r2SCAN+rVV10//rev-vdW-DF2 run on BH2 on the (111) surface of copper (remark: the same calculation in rev-vdW-DF2 missed its lab check) finished: reaction energy of formation from gaseous BH3 and gaseous H2 = -0.98 eV
r2SCAN+rVV10//rev-vdW-DF2 run on MoO((CH3)3CN)* on Mo(321) (remark: the same calculation in rev-vdW-DF2 missed its lab check) finished: formation energy referenced to solid Mo and gas-phase CH4, NH3, H2O and H2 = -0.62 eV
HSE06 run on nitrogen-on-oxygen substitutional defect in amorphous indium-gallium-zinc oxide (In:Ga:Zn molar ratio of 3:1:2), O site coordinated by one Ga (1.88 Å), one Zn (2.01 Å) and two In (2.10, 2.16 Å) in the pristine host, Fermi level at CBM, relative to ½N2 and ½O2 (remark: a learned potential made the glass; not checked against measurements, and a related check on crystals missed; a single hole may be bound too weakly; one site in one model; may include the glass's own relaxation) finished: E_f (q = 0) = 4.68 eV
r2SCAN+rVV10//rev-vdW-DF2 run on dmap adsorbed on Ni/Si-terminated NiSi(111) precovered with 7.8 O per nm², 1.16 nm² cell, dmap: 1-dimethylamino-2-propoxide (remark: the same calculation in rev-vdW-DF2 missed its lab check on clean surfaces; the surface itself rearranges; the layer rearranges into a lower form than its reference; the layer has a lower arrangement that the search missed; the search may have missed a lower arrangement of the layer) finished: formation energy ΔEf with respect to gaseous CH4, H2O, NH3 and H2 = 2.84 eV, change in adsorption energy relative to the clean surface (positive = weaker binding) = 0.14 eV
HISS run on molecular H2 trapped interstitially in an amorphous In/Ga/Zn oxide, In:Ga:Zn = 10:1:1, mean for sites next to voids, Fermi energy at the conduction band edge, with respect to gaseous H2 (remark: a learned potential made the glass; not checked against measurements) finished: formation energy of intact H2 in charge state 0 = 0.22 eV
optB88-vdW//rev-vdW-DF2 run on CH2C adsorbed on Ir(111) precovered with 7.8 O per nm², 1.03 nm² cell (remark: the same calculation in rev-vdW-DF2 missed its lab check on clean surfaces) finished: reaction energy of formation from gaseous CH4 and gaseous H2 = 2.51 eV, change in adsorption energy relative to the clean surface (positive = weaker binding) = 1.08 eV
HSE06 run on an O vacancy near the interface of Al2O3 on GaN(0001), 2.7 Å into the amorphous Al2O3 from interface 1, the Ga face, (0001), of GaN against Al2O3, at a site bonded to 3 Al, Fermi level at the VBM of GaN, against O2 molecules (remark: one site in one model; includes a wider rearrangement of the stack; not converged with the cell's size; a lower structure may be missing; not checked against measurements) finished: E_f (q = +2) = -0.58 eV
rev-vdW-DF2 run on SiF2I adsorbate on the Co/Si-terminated CoSi2(110) facet (remark: this method missed its lab check; some starts fell apart, so it may be short-lived) finished: formation energy ΔEf with respect to gaseous HF, SiH4, HI and H2 = -4.61 eV
HSE06 (relaxed in HSE06) run on Cl on O's site in amorphous InGaZnO4 of low density (5.24 g/cm³), at an O site originally bonded to Zn at 1.99 Å, Zn at 2.00 Å, In at 2.05 Å, In at 2.16 Å, Fermi level at the conduction band minimum, against ½Cl2 and ½O2 (remark: a learned potential made the glass; not checked against measurements; one site in one model; the ion has left its site, so it's more like an interstitial near a neutral vacancy) finished: E_f (q = -1) = 2.66 eV
HISS run on O vacancy near the interface of orthorhombic Hf0.5Zr0.5O2(100) on amorphous SiO2, 4.5 Å into the orthorhombic Hf0.5Zr0.5O2 from interface 2, at a site bonded to 1 Hf + 2 Zr, Fermi level at the VBM of orthorhombic Hf0.5Zr0.5O2, against O2 molecules (remark: one site in one model; not checked against measurements) finished: E_f (q = +2) = -2.07 eV, E_f (q = +1) = 2.24 eV, E_f (q = 0) = 6.93 eV, E_f (q = -1) = 12.79 eV, E_f (q = -2) = 18.72 eV
DD-PBE0 run on oxygen interstitial defect in amorphous In-Ga-Zn oxide of metal composition In:Ga:Zn = 5:1:3, at a site where it rests at charge 0 as a peroxide ion, with O bonded to Ga at 1.92 Å, In at 2.46 Å, In at 2.61 Å, and O bonded to Zn at 2.11 Å, In at 2.15 Å, Fermi level at the conduction band minimum, against ½O2 (remark: a learned potential made the glass; not checked against measurements, and a related check on crystals missed; a single hole may be bound too weakly; one site in one model) finished: E_f (q = -1) = 0.08 eV
r2SCAN run on nitrogen vacancy (V_N) close to the interface between amorphous Al2O3 and amorphous Si3N4, with the Fermi level at the a-Si3N4 VBM and N2 molecules as reference state, 0.2 Å into a-Si3N4 from interface 2, bonds to 2 aluminum and 2 silicon (remark: one site in one model; the defect moves or rebonds away from this site; includes a wider rearrangement of the stack; not checked against measurements) finished: E_f (q = +2) = 2.73 eV
DD-PBE0 run on molecular N2 trapped interstitially in an amorphous In/Ga/Zn oxide, In:Ga:Zn = 1:4:1, EF = E_CBM, with respect to N2(g), site bordering a void, geometry at charge 0: N2 molecule, both N atoms without metal bonds (remark: a learned potential made the glass; not checked against measurements; without dispersion; one site in one model) finished: E_f (q = 0) = 0.68 eV
HSE06 run on H_i in a-Ga2O3, mean over 5 sites with 3 Ga around the hydroxyl's O, Fermi level at the conduction band minimum, against ½H2 (remark: a learned potential made the glass; not checked against measurements) finished: E_f (q = +1) = 0.30 eV
r2SCAN+rVV10//rev-vdW-DF2 run on CH2C(CH)OH on the (10-11) surface of ruthenium (remark: the same calculation in rev-vdW-DF2 missed its lab check) finished: formation energy relative to CH4(g), H2O(g) and H2(g) = 2.25 eV
r2SCAN run on N on O's site in amorphous Ga-Zn oxide (Ga:Zn = 1:5), at an O site originally bonded to Ga at 1.81 Å, Zn at 1.86 Å, Zn at 1.92 Å, Fermi level at the conduction band minimum, against ½N2 and ½O2 (remark: a learned potential made the glass; not checked against measurements, and a related check on crystals missed; a single hole may be bound too weakly; one site in one model) finished: E_f (q = 0) = 4.39 eV